B3LYP-D4/C-PCM run on TS4 of In-As bond breaking in In(OH)2(H2O)-AsH2 (InAs cluster model) by the HF2⁻ anion in water, 3 further explicit waters, etchant at 1 mol/L, a path on which the metal first binds the new group; at this point: In-As breaks (remark: the vibrations don't confirm a saddle) finished: In-As distance (bond to the leaving group) = 3.259 Å, magnitude of the imaginary frequency = 22 cm-1
B3LYP-D4/C-PCM run on the first transition state in the aqueous cleavage of the In-As bond of In(OH)2(H2O)-AsH2 (a cluster model of InAs) by OH⁻, 1 further explicit water, etchant at 1 mol/L, hydrolysis; at this point: In-As breaks finished: In-As distance (bond to the leaving group) = 3.603 Å, magnitude of the imaginary frequency = 71 cm-1
B3LYP-D4/C-PCM run on second transition state in the aqueous acid hydrolysis of the In-As bond of In(OH)2(H2O)-AsH2 (a cluster model of InAs) by H3O⁺, 6 further explicit waters, etchant at 1 mol/L, hydrolysis; at this point: In-As breaks (remark: the vibrations don't confirm a saddle) finished: In-As distance (bond to the leaving group) = 3.297 Å, magnitude of the imaginary frequency = 27 cm-1
B3LYP-D4/C-PCM run on first saddle point along the In–As bond-breaking path for In(OH)2(H2O)-AsH2 (InAs cluster model) + H2O in the aqueous phase, 2 further explicit waters, in pure water, hydrolysis; at this point: 3 H transfers finished: In-As distance (bond to the leaving group) = 2.600 Å, magnitude of the imaginary frequency = 1074 cm-1